First-principles data

| compound | space group | system | theory | remark | result |
|---|---|---|---|---|---|
| Al8Mo3 | C2/m | stoichiometric crystal, cell with β = 101° | r2SCAN + transition-state theory with r2SCAN vibrations | this method missed its lab check on diffusion in compounds; a lower path may exist | Arrhenius activation energy at 300 °C of the net-transport (not tracer) diffusivity of Al (along c) 3.29 eV; log10 of the net-transport (not tracer) diffusivity of Al in cm²/s at 100 °C (along c) -46.5; log10 of the net-transport (not tracer) diffusivity of Al in cm²/s at 300 °C (along c) -31.0; log10 of the net-transport (not tracer) diffusivity of Al in cm²/s at 400 °C (along c) -26.7; prefactor of the net-transport (not tracer) diffusivity of Al (along c) 0.008 cm²/s; activation volume of the net-transport (not tracer) diffusivity of Al (along c) 0.85 atomic volumes |
| HfAl | Cmcm | 0.2 at.% excess Al | r2SCAN + transition-state theory with r2SCAN vibrations | this method missed its lab check on diffusion in compounds; a lower path may exist | Arrhenius activation energy at 300 °C of the net-transport (not tracer) diffusivity of Al (along b) 4.22 eV; log10 of the net-transport (not tracer) diffusivity of Al in cm²/s at 100 °C (along b) -58.1; log10 of the net-transport (not tracer) diffusivity of Al in cm²/s at 300 °C (along b) -38.2; log10 of the net-transport (not tracer) diffusivity of Al in cm²/s at 400 °C (along b) -32.7; prefactor of the net-transport (not tracer) diffusivity of Al (along b) 0.09 cm²/s; activation volume of the net-transport (not tracer) diffusivity of Al (along b) 0.37 atomic volumes |
| Al2Ca | Fd-3m | 0.2 at.% excess Al | RPBE + transition-state theory with r2SCAN vibrations | the same calculation in r2SCAN missed its lab check on diffusion in compounds; a lower path may exist | Arrhenius activation energy at 300 °C of the net-transport (not tracer) diffusivity of Al 2.16 eV; log10 of the net-transport (not tracer) diffusivity of Al in cm²/s at 100 °C -27.6; log10 of the net-transport (not tracer) diffusivity of Al in cm²/s at 300 °C -19.9; log10 of the net-transport (not tracer) diffusivity of Al in cm²/s at 400 °C -17.0 |
| Al3Ti | I4/mmm | 0.2 at.% excess Ti, D022 structure | r2SCAN + transition-state theory with r2SCAN vibrations | this method missed its lab check on diffusion in compounds | Arrhenius activation energy at 300 °C of the net-transport (not tracer) diffusivity of Al (in the basal plane) 2.97 eV; log10 of the net-transport (not tracer) diffusivity of Al in cm²/s at 100 °C (in the basal plane) -41.7; log10 of the net-transport (not tracer) diffusivity of Al in cm²/s at 300 °C (in the basal plane) -27.7; log10 of the net-transport (not tracer) diffusivity of Al in cm²/s at 400 °C (in the basal plane) -23.8; prefactor of the net-transport (not tracer) diffusivity of Al (in the basal plane) 0.03 cm²/s; activation volume of the net-transport (not tracer) diffusivity of Al (in the basal plane) 0.88 atomic volumes |
| Al4Ca | I4/mmm | 0.2 at.% excess Al | r2SCAN + transition-state theory with r2SCAN vibrations | this method missed its lab check on diffusion in compounds; a lower path may exist | Arrhenius activation energy at 300 °C of the net-transport (not tracer) diffusivity of Al (in the basal plane) 1.01 eV; log10 of the net-transport (not tracer) diffusivity of Al in cm²/s at 100 °C (in the basal plane) -16.5; log10 of the net-transport (not tracer) diffusivity of Al in cm²/s at 300 °C (in the basal plane) -11.9; log10 of the net-transport (not tracer) diffusivity of Al in cm²/s at 400 °C (in the basal plane) -10.5; prefactor of the net-transport (not tracer) diffusivity of Al (in the basal plane) 0.001 cm²/s; activation volume of the net-transport (not tracer) diffusivity of Al (in the basal plane) 0.05 atomic volumes |
| Al3Zr | I4/mmm | stoichiometric crystal, D023 structure | PBEsol + transition-state theory with r2SCAN vibrations | the same calculation in r2SCAN missed its lab check on diffusion in compounds; a lower path may exist | Arrhenius activation energy at 300 °C of the net-transport (not tracer) diffusivity of Al (along c) 2.75 eV; log10 of the net-transport (not tracer) diffusivity of Al in cm²/s at 100 °C (along c) -38.5; log10 of the net-transport (not tracer) diffusivity of Al in cm²/s at 300 °C (along c) -25.5; log10 of the net-transport (not tracer) diffusivity of Al in cm²/s at 400 °C (along c) -21.9 |
| Al3Ni | Pnma | stoichiometric crystal | RPBE + transition-state theory with r2SCAN vibrations | the same calculation in r2SCAN missed its lab check on diffusion in compounds; leaves out a mechanism that could be faster; a lower path may exist | Arrhenius activation energy at 300 °C of the net-transport (not tracer) diffusivity of Al (along a) 1.87 eV; log10 of the net-transport (not tracer) diffusivity of Al in cm²/s at 100 °C (along a) -26.6; log10 of the net-transport (not tracer) diffusivity of Al in cm²/s at 300 °C (along a) -17.7; log10 of the net-transport (not tracer) diffusivity of Al in cm²/s at 400 °C (along a) -15.3 |
| Al2Ti | Cmmm | 0.2 at.% excess Al, with the a axis shorter than b | RPBE + transition-state theory with r2SCAN vibrations | the same calculation in r2SCAN missed its lab check on diffusion in compounds; a lower path may exist | Arrhenius activation energy at 300 °C of the net-transport (not tracer) diffusivity of Al (along a) 2.90 eV; log10 of the net-transport (not tracer) diffusivity of Al in cm²/s at 100 °C (along a) -39.2; log10 of the net-transport (not tracer) diffusivity of Al in cm²/s at 300 °C (along a) -26.2; log10 of the net-transport (not tracer) diffusivity of Al in cm²/s at 400 °C (along a) -22.4 |